Calculated properties

compound & space group & system & theory & C$_{Q}$(¹¹⁵In) [MHz] & Voronoi spin population of the atom [electrons] \\
\hline
bixbyite indium sesquioxide & Ia-3 & $\mathrm{Ag_{In}}$, charge -1, spin 1/2, on the In site with 6 O at a mean 2.19 Å, about C2 symmetry, nucleus: In with 6 O at 2.15 to 2.23 Å, 3.34 Å from the atom with the most spin, mean of 2 alike & DD-PBE0 on HSE06 geometries & -101 & -0.002 \\